First-principles data

fluorine interfacial diffusion at the coincidence-lattice interface of Ir(111) against O-terminated SiO₂ α-quartz (0001) (13:4 heterointerface supercell, azimuthal angle 13.9°, misfit strain of -0.4% and -0.4% accommodated in SiO₂) was studied in GGA-PBEsol (remark: the same calculation in r2SCAN missed its lab check; an idealized interface; metastable, as the host can rebuild around the defect; some host atoms leave their sites in the lowest form; the defect probably lies lower away from the interface), where its interstitial F migration energy along [1̄01] equals 1.35 eV and its interstitial F migration energy along [12̄1] equals 1.35 eV.